DFT results

RPBE ΔSCF on r²SCAN+rVV10 geometries run on uncovered (110) face of molybdenum, surface Mo atom (bonded to 10 Mo, and to Zn of the adsorbate; level with the adsorbate-free surface's top heavy atom; one of 3 alike) beside intact adsorbed ZnEt2, θ = 0.89 nm⁻² (remark: its lab check passed, but had no case like this; at best metastable, as a reacted form is lower) finished: Mo 3d5/2 binding energy (referenced to the Fermi level, calibrated to one measured line) = 227.68 eV, Mo 3d5/2 chemical shift referenced to the substrate's own Mo 3d5/2 line = -0.22 eV